Simulation summary

The (001) surface of LaZnGa3 (P21/m) (22.8 Å film) was studied in DFT-HSE06, where its calculated electronic band gap equals 0.00 eV.

monoclinic MnO₈Rh₂Te (P2/m) was studied in PBEsol+DMFT, where its maximum long-time d-shell magnetic moment in the paramagnetic phase equals 2.984 Bohr magnetons and its instantaneous d-shell moment (maximum over sites) equals 3.152 Bohr magnetons.

In substituting for Sn in Mg9GaSn2 (P4/mmm) (1 in 8) was studied in DFT-r2SCAN, where its lattice parameter a equals 4.405 Å, its lattice constant c equals 13.27 Å, its average of the 12 shortest interatomic distances from the doping site equals 3.140 Å and its relative change in mean atomic volume equals 0.089 %.

orthorhombic Au₅Mg₃PdZn₃ (Imm2) was studied in AM05, where its calculated electronic band gap equals 0.00 eV.

Within HSE12s, a (0 1 0) slab of orthorhombic NbPdSi (Pnma) (3.7 Å thick) is found to have a calculated electronic band gap of 0.00 eV.

MnRh2Ga (P4/mmm) was studied in r2SCAN+rVV10, where its density of electronic states g(E) within roughly 0.4 eV on either side of the Fermi level equals 0.474 states/eV per atom, its spin polarisation of the electronic states near the Fermi level equals 44.16 % and its largest local spin magnetic moment μ_spin equals 3.931 Bohr magnetons.

A carbon-for-nitrogen substitution (next to 3 Ga and 3 In) in trigonal GaIn₂N₆Sc₃ (P3̄m1) (substituted fraction x = 1/18) was studied in BEEF-vdW, where its net μ_spin per cell equals 0.991 Bohr magnetons and its largest local spin magnetic moment μ_spin equals 0.216 Bohr magnetons.

A neutral C interstitial in Yb5Sn3 (I4/mcm) (32-atom cell) was studied in r2SCAN+D3(BJ), where its density of electronic states g(E) within roughly 0.4 eV on either side of the Fermi level equals 8.175 states/eV per atom.

A (1 0 0) slab of tetragonal AuCo₂Zr₂ (P4/mbm) (3.4 Å thick) was studied in r2SCAN+rVV10, where its density of electronic states g(E) within roughly 0.2 eV on either side of the Fermi level equals 0.744 states/eV per atom, its spin polarisation of the electronic states near the Fermi level equals 5.16 % and its largest local spin magnetic moment μ_spin equals 1.433 Bohr magnetons.

Within DFT-PBEsol, a (1 0 1) slab of tetragonal MgN₂Ta (I4₁/amd) (3.8 Å thick) is found to have a density of electronic states g(E) within roughly 0.2 eV on either side of the Fermi level of 0.698 states/eV per atom.

Within DFT-r2SCAN, In3Al2BAs6 (Cm) is found to have an average volume per atom of 23.9 A^3/atom.

Within PBEsol+DMFT, the (111) surface of Y2FeGa6 (Fm-3m) (4.9 Å film) is found to have a maximum long-time d-shell magnetic moment in the paramagnetic phase of 1.650 Bohr magnetons and an instantaneous d-shell moment (maximum over sites) of 2.202 Bohr magnetons.